According to r2SCAN+rVV10, a free-standing (110) film of 8 cation layers cut from monoclinic (P21/c) Hf0.5Zr0.5O2 (Hf and Zr in alternate planes, with 1 × (O replaced by 2 Cl) on each face per 38 Å² cell) (remark: not checked against measurements) has an average bond length d_avg in cation layer 1 counted from the side where the vacuum level is higher of 2.163 Å, an average bond length d_avg in cation layer 2 counted from the side where the vacuum level is higher of 2.153 Å, an average bond length d_avg in cation layer 3 counted from the side where the vacuum level is higher of 2.129 Å, an average bond length d_avg in cation layer 4 counted from the side where the vacuum level is higher of 2.133 Å, an average bond length d_avg in cation layer 5 counted from the side where the vacuum level is higher of 2.133 Å and an average bond length d_avg in cation layer 6 counted from the side where the vacuum level is higher of 2.129 Å.